| Compound | Space group | Case | Theory | Remark | Result |
|---|---|---|---|---|---|
| uncovered TiN(100) surface | - | reaction MoO2Cl* → MoO2* + Cl* (further dissociation; following MoO2Cl2 → MoO2Cl* + Cl*; the grafted Mo is bonded to one N and one Ti of the surface), 1.16 nm² surface cell | r²SCAN+rVV10 | other bonds change too | QTAIM (Bader) charge of the reacting Ti atom at the transition state 1.83 e; QTAIM (Bader) charge of the reacting Mo atom at the transition state 1.48 e; QTAIM (Bader) charge of the reacting Cl atom at the transition state -0.69 e |
| a-SiO2 after densification | - | reaction Si-O + HF → Si-F + H-O of one molecule with one Si-O bond, for one representative 1.62 Å Si–O bond, attacked Si coordinated by 4 O, leaving O by 2 Si, Si–O–Si angle 139° | r²SCAN+rVV10 | this method missed its lab check on reaction energies; the glass is a bond-switching model; the attacked bond doesn't fully break | Δ_rG at 25 °C and gas partial pressures of 1 bar each 1.10 eV; Δ_rG at 400 °C and gas partial pressures of 1 bar each 1.70 eV; Δ_rG at 900 °C and gas partial pressures of 1 bar each 2.48 eV |
| SiMe3(NMe2) adsorbed on Si0.5Ge0.5(100)-(2×1), with one Cl on each dimer atom | - | molecularly adsorbed at 0.82 per nm² | rev-vdW-DF2//r²SCAN+rVV10 | not checked against measurements; one random arrangement of the alloy | energy of adsorption, negative when adsorption is favorable -0.46 eV |
| monoclinic zirconium oxide | P2_1/c | H_i-V_O associate, charge state -1, 4-fold coordinated O site, C1 symmetry | HSE06 at r²SCAN's lattice | the structure may be metastable in r2SCAN | shortest H–Zr bond length at the defect (72-site supercell, single k-point) 1.991 Å |
| an isolated pair of neutral Na and Pb atoms | - | lowest electronic state found, head-on collision, by centre-of-mass energy | scalar-relativistic PBE0 | not checked against measurements; lacks spin-orbit coupling, which matters here | distance of closest approach r_0 at E = 1 eV 2.105 Å; distance of closest approach r_0 at E = 3 eV 1.915 Å; distance of closest approach r_0 at E = 10 eV 1.618 Å; distance of closest approach r_0 at E = 30 eV 1.329 Å; distance of closest approach r_0 at E = 100 eV 1.042 Å |
| bare Ru(0001) | - | reaction Hf(OtBu)4 → Hf(OtBu)3* + OtBu* (Hf(OtBu)4 = tetrakis(tert-butoxo)hafnium) at a full inhibitor layer of acetic acid (bound by AcOH → C2H3O2* + ½ H2; 7.6 per nm²), 1.57 nm² cell | optB88-vdW//r²SCAN+rVV10 | not checked against measurements; a surface atom is drawn up, over an unknown barrier; from a constrained structure, not a true saddle; the inhibitors move aside, over an unknown barrier | energy of the transition state with respect to the separated reactants 6.30 eV; reaction barrier from the adsorbed state 7.31 eV; ΔE‡ shift of the TS level by the inhibitor (inhibited − uninhibited, best site on each) 8.23 eV |
| beta-trisilicon tetranitride | - | V_Si-V_N associate, on N bonded to 3 Si at 1.73 Å on average, magnetization 2 μB per cell at charge +1 and 1 μB per cell at charge 0 | HISS | such values missed their lab check | Franck–Condon shift d_FC in charge state +1, from the geometry of charge state 0 0.98 eV; Huang–Rhys S of the final charge state +1 after a vertical transition at the geometry of charge state 0 14; effective phonon energy at charge +1, +1/0 configuration coordinate 60 meV; Franck–Condon shift d_FC in charge state 0, from the geometry of charge state +1 1.04 eV; Huang–Rhys S of the final charge state 0 after a vertical transition at the geometry of charge state +1 16; effective phonon energy at charge 0, +1/0 configuration coordinate 60 meV |
| non-crystalline In–Ga–Zn oxide with [In]:[Ga]:[Zn] = 2:1:1 | - | In atom (with a share of the trapped electrons; neighbours O at 2.05, 2.13, 2.23 and 2.33 Å; nearest metal In at 2.72 Å; 5.37 Å from the defect) at interstitial H (charge -1; as a hydroxyl; nearest metals Zn at 2.5 Å, Zn at 2.6 Å, Ga at 2.7 Å, In at 2.8 Å and Ga at 3.0 Å) | LAK ΔSCF on r²SCAN geometries | not checked against measurements; a learned potential made the glass; the structure isn't a minimum in HSE06; metals trap two of the electrons, and in HSE06 such forms are almost never as stable as charge +1; includes a lasting rearrangement of the glass; without the cell's charged background, about 0.2 eV higher per unit of positive charge | ΔBE(In 3d) relative to the In mean in the defect-free film -0.26 eV |